First-principles data

crystal & case & method & remark & result \\
\hline
surface reaction SiF2CH3(ad) → CH3(ad) + SiF2(ad) on Si-terminated MoSi2(10-11) (hexagonal phase) & - & harmonic transition-state theory on RPBE//rev-vdW-DF2 & - & log10 k_f(200 °C) in s⁻¹ 3.7; log10 k_f(300 °C) in s⁻¹ 5.1; log10 k_f(400 °C) in s⁻¹ 6.1; log10 of the reverse rate coefficient in s⁻¹ per surface site at 300 °C, for unit coverages of the reacting species 3.8 \\
reaction cyclo[CH(SiH3)CHCHCHCH]* → cyclo[CH(SiH2)CHCHCHCH]* + H* on Si-terminated TiSi(210) (axes b < c < a) & - & harmonic transition-state theory on r2SCAN+rVV10//rev-vdW-DF2 & the same calculation in rev-vdW-DF2 missed its lab check on barriers & log10 k_f(200 °C) in s⁻¹ 11.5; log10 k_f(300 °C) in s⁻¹ 11.8; log10 k_f(400 °C) in s⁻¹ 12.0; log10 of the reverse rate coefficient in s⁻¹ per surface site at 300 °C, for unit coverages of the reacting species 10.8; log10 of the reactive sticking coefficient at 300 °C 0.0 \\
reaction Al(acac)Cl* → Al(acac)* + Cl* on Al-terminated RuAl(100) & acac: acetylacetonate & harmonic transition-state theory on r2SCAN+rVV10//rev-vdW-DF2 & the same calculation in rev-vdW-DF2 missed its lab check on barriers; the saddle has no imaginary mode on a rigid slab & log10 k_f(200 °C) in s⁻¹ 0.8; log10 k_f(300 °C) in s⁻¹ 2.9; log10 k_f(400 °C) in s⁻¹ 4.4; log10 of the reverse rate coefficient in s⁻¹ per surface site at 300 °C, for unit coverages of the reacting species 10.6 \\
dissociation of Al(N(CH3)2)3Cl* into Al(N(CH3)2)3* and Cl* on Al-terminated θ-CuAl2(001) & - & harmonic transition-state theory on rev-vdW-DF2 & this method missed its lab check on barriers & log10 k_f(200 °C) in s⁻¹ 4.1; log10 k_f(300 °C) in s⁻¹ 5.8; log10 k_f(400 °C) in s⁻¹ 7.0; log10 of the reverse rate coefficient in s⁻¹ per surface site at 300 °C, for unit coverages of the reacting species 6.4 \\
Mo(CO)5* dissociation into Mo(CO)4* and CO* on Mo(111) & - & harmonic transition-state theory on r2SCAN+rVV10//rev-vdW-DF2 & the same calculation in rev-vdW-DF2 missed its lab check on barriers & log10 k_f(200 °C) in s⁻¹ 10.6; log10 k_f(300 °C) in s⁻¹ 11.0; log10 k_f(400 °C) in s⁻¹ 11.3; log10 of the reverse rate coefficient in s⁻¹ per surface site at 300 °C, for unit coverages of the reacting species 1.7 \\
Si(CH3)2* dissociation into SiCH3* and CH3* on Ni(111) & - & harmonic transition-state theory on rev-vdW-DF2 & this method missed its lab check on barriers & log10 k_f(200 °C) in s⁻¹ 7.4; log10 k_f(300 °C) in s⁻¹ 8.2; log10 k_f(400 °C) in s⁻¹ 8.9; log10 of the reverse rate coefficient in s⁻¹ per surface site at 300 °C, for unit coverages of the reacting species 6.8 \\
the reaction CH3CHCH* → CH3CCH* + H* on Si-terminated PtSi(011) (axes b < a < c) & - & harmonic transition-state theory on rev-vdW-DF2 & this method missed its lab check on barriers & log10 k_f(200 °C) in s⁻¹ -1.9; log10 k_f(300 °C) in s⁻¹ 0.5; log10 k_f(400 °C) in s⁻¹ 2.2; log10 of the reverse rate coefficient in s⁻¹ per surface site at 300 °C, for unit coverages of the reacting species 0.1 \\
Langmuir–Hinshelwood step Al(CH3)3F* + RhF5* → Al(CH3)2F* + Rh(CH3)F5* on Rh(111) & - & harmonic transition-state theory on rev-vdW-DF2 & this method missed its lab check on barriers; a bond is so stretched that an adsorbate may be little more than its pieces; a pose with a barely broken bond is lower; only an estimate, as no saddle converged; further bonds break past the saddle & log10 of the forward rate coefficient in s⁻¹ per surface site at 200 °C, for unit coverages of the reactants 7.7; log10 of the forward rate coefficient in s⁻¹ per surface site at 300 °C, for unit coverages of the reactants 8.5; log10 of the forward rate coefficient in s⁻¹ per surface site at 400 °C, for unit coverages of the reactants 9.0 \\
the reaction Ir(EtCp)(chd)* → Ir(cyclo[C(CHCH3)CHCHCHCH])(chd)* + H* on Ir(111) precovered with 5.0 O per nm² & 1.61 nm² cell, chd: 1,3-cyclohexadiene & harmonic transition-state theory on RPBE//rev-vdW-DF2 & an adsorbed state may be short-lived; may be too fast, as any rise to the separated fragments isn't counted; the reactant is unbound in this method, so this means little & log10 k_f(200 °C) in s⁻¹ 1.7; log10 k_f(300 °C) in s⁻¹ 3.6; log10 k_f(400 °C) in s⁻¹ 5.0 \\
surface reaction cyclo[C(CH2CH2)CH(O)CHCHCHCH](ads) → cyclo[C(CHCH2)CH(O)CHCHCHCH](ads) + H(ads) on Ru(10-15) & - & harmonic transition-state theory on RPBE//rev-vdW-DF2 & - & log10 k_f(200 °C) in s⁻¹ 8.5; log10 k_f(300 °C) in s⁻¹ 9.3; log10 k_f(400 °C) in s⁻¹ 9.9; log10 of the reverse rate coefficient in s⁻¹ per surface site at 300 °C, for unit coverages of the reacting species 1.6 \\
reaction Ni(CH2CHCH2)(Cp)* → Ni(CH2CCH2)(Cp)* + H* on Ni-terminated δ-Ni2Si(100) (axes b < a < c) & - & harmonic transition-state theory on rev-vdW-DF2 & this method missed its lab check on barriers; the barrier may be too low, as DFT didn't follow the whole path; DFT didn't follow the whole path & log10 k_f(200 °C) in s⁻¹ -1.0; log10 k_f(300 °C) in s⁻¹ 1.5; log10 k_f(400 °C) in s⁻¹ 3.3; log10 of the reverse rate coefficient in s⁻¹ per surface site at 300 °C, for unit coverages of the reacting species 3.4; log10 of the reactive sticking coefficient at 300 °C 0.0 \\
surface decomposition of SiCl3F* to SiCl2F* + Cl* on the Si termination of tetragonal-phase WSi2(112) & - & harmonic transition-state theory on optB88-vdW//rev-vdW-DF2 & the same calculation in rev-vdW-DF2 missed its lab check on barriers; DFT didn't follow the whole path; the saddle is mainly another motion than the bond's breaking & log10 k_f(200 °C) in s⁻¹ 8.7; log10 k_f(300 °C) in s⁻¹ 9.3; log10 k_f(400 °C) in s⁻¹ 9.7; log10 of the reverse rate coefficient in s⁻¹ per surface site at 300 °C, for unit coverages of the reacting species -2.9; log10 of the reactive sticking coefficient at 300 °C -2.8 \\
elementary step Al(CH3)2ClF* → Al(CH3)ClF* + CH3* on Al-terminated γ-phase TiAl(110) & - & harmonic transition-state theory on RPBE//rev-vdW-DF2 & - & log10 k_f(200 °C) in s⁻¹ 0.6; log10 k_f(300 °C) in s⁻¹ 2.5; log10 k_f(400 °C) in s⁻¹ 3.9; log10 of the reverse rate coefficient in s⁻¹ per surface site at 300 °C, for unit coverages of the reacting species 3.3 \\
TaHF4* → TaF4* + H* on the Al-terminated Al3Ta(110) surface & - & harmonic transition-state theory on RPBE//rev-vdW-DF2 & - & log10 k_f(200 °C) in s⁻¹ 10.8; log10 k_f(300 °C) in s⁻¹ 11.3; log10 k_f(400 °C) in s⁻¹ 11.6; log10 of the reverse rate coefficient in s⁻¹ per surface site at 300 °C, for unit coverages of the reacting species 12.4 \\
CH2NH* dissociation into CH2* and NH* on Pt(111) & - & harmonic transition-state theory on RPBE//rev-vdW-DF2 & - & log10 k_f(200 °C) in s⁻¹ -4.9; log10 k_f(300 °C) in s⁻¹ -1.6; log10 k_f(400 °C) in s⁻¹ 0.7; log10 of the reverse rate coefficient in s⁻¹ per surface site at 300 °C, for unit coverages of the reacting species -1.3; log10 of the reactive sticking coefficient at 300 °C -15.0 \\
surface reaction Ta(CH3)(NH3)Cl2(a) → Ta(CH3)(NH2)Cl2(a) + H(a) on the N termination of ε-TaN(10-11) & - & harmonic transition-state theory on rev-vdW-DF2 & this method missed its lab check on barriers & log10 k_f(200 °C) in s⁻¹ 6.6; log10 k_f(300 °C) in s⁻¹ 7.7; log10 k_f(400 °C) in s⁻¹ 8.6; log10 of the reverse rate coefficient in s⁻¹ per surface site at 300 °C, for unit coverages of the reacting species -5.3 \\
reaction Zr(cyclo[CCHCHCHCH])* → Zr* + cyclo[CCHCHCHCH]* on Si-terminated ZrSi2(021) (axes c < a < b) & - & harmonic transition-state theory on RPBE//rev-vdW-DF2 & - & log10 k_f(200 °C) in s⁻¹ -9.3; log10 k_f(300 °C) in s⁻¹ -5.3; log10 k_f(400 °C) in s⁻¹ -2.5; log10 of the reverse rate coefficient in s⁻¹ per surface site at 300 °C, for unit coverages of the reacting species 4.2 \\
SiF3I* → SiF3* + I* on the Si-terminated NbSi2(10-12) surface & - & harmonic transition-state theory on r2SCAN+rVV10//rev-vdW-DF2 & the same calculation in rev-vdW-DF2 missed its lab check on barriers & log10 k_f(200 °C) in s⁻¹ 10.5; log10 k_f(300 °C) in s⁻¹ 10.8; log10 k_f(400 °C) in s⁻¹ 11.0; log10 of the reverse rate coefficient in s⁻¹ per surface site at 300 °C, for unit coverages of the reacting species -1.1; log10 of the reactive sticking coefficient at 300 °C -2.5 \\
reaction Sc(acac)2* → Sc(CH3C(O)CHC(CH2)O)(acac)* + H* on Al/Sc-terminated Al3Sc(111) & acac: acetylacetonate & harmonic transition-state theory on RPBE//rev-vdW-DF2 & - & log10 k_f(200 °C) in s⁻¹ 11.2; log10 k_f(300 °C) in s⁻¹ 11.6; log10 k_f(400 °C) in s⁻¹ 11.8; log10 of the reverse rate coefficient in s⁻¹ per surface site at 300 °C, for unit coverages of the reacting species 6.9 \\
reaction SiI3(a) → SiI2(a) + I(a) on IrSi(011), Si termination, b < a < c axis convention & - & harmonic transition-state theory on optB88-vdW//rev-vdW-DF2 & the same calculation in rev-vdW-DF2 missed its lab check on barriers; the saddle has no imaginary mode on a rigid slab & log10 k_f(200 °C) in s⁻¹ 12.3; log10 k_f(300 °C) in s⁻¹ 12.3; log10 k_f(400 °C) in s⁻¹ 12.3; log10 of the reverse rate coefficient in s⁻¹ per surface site at 300 °C, for unit coverages of the reacting species 6.0 \\
surface dissociation step Ti(NH)Br2* + * → Ti(NH)Br* + Br* on N/Ti-terminated TiN(100) & - & harmonic transition-state theory on RPBE//rev-vdW-DF2 & - & log10 k_f(200 °C) in s⁻¹ 1.9; log10 k_f(300 °C) in s⁻¹ 3.8; log10 k_f(400 °C) in s⁻¹ 5.1; log10 of the reverse rate coefficient in s⁻¹ per surface site at 300 °C, for unit coverages of the reacting species 10.1 \\
elementary step TiF4* + SiI3* → TiF3* + SiFI3* on Si-terminated C54-TiSi2(111) & - & harmonic transition-state theory on optB88-vdW//rev-vdW-DF2 & the same calculation in rev-vdW-DF2 missed its lab check on barriers; DFT didn't follow the whole path; further bonds break past the saddle & log10 of the forward rate coefficient in s⁻¹ per surface site at 200 °C, for unit coverages of the reactants 3.5; log10 of the forward rate coefficient in s⁻¹ per surface site at 300 °C, for unit coverages of the reactants 4.9; log10 of the forward rate coefficient in s⁻¹ per surface site at 400 °C, for unit coverages of the reactants 5.9; log10 of the reverse rate coefficient in s⁻¹ per surface site at 300 °C, for unit coverages of the reacting species 10.2 \\
CH2NH2* → CHNH2* + H* on Co(0001) & - & harmonic transition-state theory on RPBE//rev-vdW-DF2 & - & log10 k_f(200 °C) in s⁻¹ 7.1; log10 k_f(300 °C) in s⁻¹ 8.1; log10 k_f(400 °C) in s⁻¹ 8.8; log10 of the reverse rate coefficient in s⁻¹ per surface site at 300 °C, for unit coverages of the reacting species 8.1 \\
the reaction SiClF2* → SiClF* + F* on Si-terminated NiSi2(111) & - & harmonic transition-state theory on r2SCAN+rVV10//rev-vdW-DF2 & the same calculation in rev-vdW-DF2 missed its lab check on barriers & log10 k_f(200 °C) in s⁻¹ 0.9; log10 k_f(300 °C) in s⁻¹ 2.9; log10 k_f(400 °C) in s⁻¹ 4.3; log10 of the reverse rate coefficient in s⁻¹ per surface site at 300 °C, for unit coverages of the reacting species 5.8 \\